crystal, symmetry, method, shortest distance from W to its first shell of neighbours [Å], longest distance from W to its first shell of neighbours [Å]
double perovskite strontium zinc tungstate, P21/c, PBEsol, 1.925, 1.927
HfWO4, P21, PBEsol, 2.002, 2.138
WMo2S6, Cm, PBE+D3(BJ), 2.399, 2.405
WCS, C2/m, r2SCAN, 2.187, 2.188